1. CaPd4Al intermetallic (P6/mmm, no. 191), boron in an interstitial position (B_i): r2SCAN B–host binding energy for a single guest atom -0.87 eV, ΔV on adding one B atom 14.2 Å3, B-induced change in net cell magnetic moment (one atom added) 0.00 Bohr magnetons